DFT results

Calculations on GaPdW$_4$S$_8$ (space group F-43m) with hybrid DFT (HSE06) (remark: doubtful: the average over energy may be far from the value at the Fermi level itself, and can even change the other way) yield a density of states within about 0.4 eV of the Fermi energy of 0.400 states/eV per atom.
With DFT (PBEsol), we obtain for Hf2ZrVO8 (space group P-42m) a density of states within about 0.4 eV of the Fermi energy of 0.226 states/eV per atom, a spin polarization around the Fermi energy of 99.59 % and a maximum atom-resolved spin moment of 0.922 μB.
Calculations on Au$_2$V (space group Cmcm) (uniaxial strain ∥ [100]: -3%) with DFT (r2SCAN) yield a density of states within about 0.4 eV of the Fermi energy of 0.649 states/eV per atom and a maximum atom-resolved spin moment of 2.122 μB.
Calculations on Al$_6$Rh$_2$IrCo$_2$Ru (space group Pmm2) with DFT (PBEsol) yield a density of states within about 0.4 eV of the Fermi energy of 0.305 states/eV per atom.
With hybrid DFT (HSE06), we obtain for Mo$_6$BaKS$_6$ (space group P-6) a density of states within about 0.4 eV of the Fermi energy of 0.240 states/eV per atom.
With mBEEF, we obtain for FeNb$_4$Ta$_3$ (space group P4/mmm) (FM ordering) a density of states within about 0.4 eV of the Fermi energy of 1.064 states/eV per atom, a spin polarization around the Fermi energy of 3.24 % and a maximum atom-resolved spin moment of 1.767 μB.
With DFT (r2SCAN), we obtain for TiZrSi$_2$ (space group Pmm2) (pressurized to 3 GPa) a density of states within about 0.4 eV of the Fermi energy of 0.509 states/eV per atom.
Calculations on InNi4 (space group Immm) (no spin) with DFT (r2SCAN) yield a density of states within about 0.4 eV of the Fermi energy of 1.434 states/eV per atom and an energy with respect to the ferromagnetically initialized state of 42.74 meV per Ni atom.
With HSE06+D3(BJ), we obtain for Sn$_4$VTe$_{10}$ (space group P-3m1) (uniaxial strain ∥ [11-20]: -1%) a density of states within about 0.4 eV of the Fermi energy of 0.371 states/eV per atom, a spin polarization around the Fermi energy of 3.30 %, a maximum atom-resolved spin moment of 2.116 μB, a strain energy E$_s$ of -1.004 meV atom⁻¹ and a σ (uniaxial, tension positive) of 0.162 GPa.
Calculations on UVC2 (space group Pnma) with DFT-LDA yield a density of states within about 0.4 eV of the Fermi energy of 1.038 states/eV per atom.
Calculations on RbCsF$_4$ (space group Cmmm) with DFT-LDA yield a density of states within about 0.4 eV of the Fermi energy of 0.726 states/eV per atom.
Calculations on Al$_5$BP$_6$ (space group C2/m) with DFT (PBEsol) yield a density of states within about 0.4 eV of the Fermi energy of 0.213 states/eV per atom.
With DFT (PBEsol), we obtain for In$_4$CoNi$_7$ (space group P-6m2) a density of states within about 0.4 eV of the Fermi energy of 0.958 states/eV per atom, a spin polarization around the Fermi energy of -11.51 % and a maximum atom-resolved spin moment of 0.590 μB.
With DFT (PBEsol), we obtain for Ti$_5$Co$_6$Ta (space group Cmmm) (pressurized to 20 GPa) a density of states within about 0.4 eV of the Fermi energy of 1.095 states/eV per atom and a maximum atom-resolved spin moment of 0.000 μB.
Calculations on Pt$_5$SSe$_8$Te (space group P3m1) (+2% biaxial strain parallel to (0001)) with rev-vdW-DF2 yield a density of states within about 0.4 eV of the Fermi energy of 0.326 states/eV per atom, a strain energy E$_s$ of 8.657 meV atom⁻¹ and a mean biaxial stress (tension positive) of 3.322 GPa.
With SOGGA, we obtain for InRhFeHf (space group P4/nmm) a density of states within about 0.4 eV of the Fermi energy of 0.417 states/eV per atom.